compound, space group, system, method, mean atomic volume [Å3/atom]
Fe2OS, "R3m, no. 160", -, DFT (PBE), 12
KLaHf2O6, "Amm2, no. 38", "at 8 GPa, starting from the Cm structure", PET-OMAD-S (machine-learned potential), 13
Ag2Al3, "P-3m1, no. 164", -, PET-OMat-S (machine-learned potential), 18
ε-FeSi, "P2_13, no. 198", "(111) biaxial strain, ε = -2%", DFT (r2SCAN), 10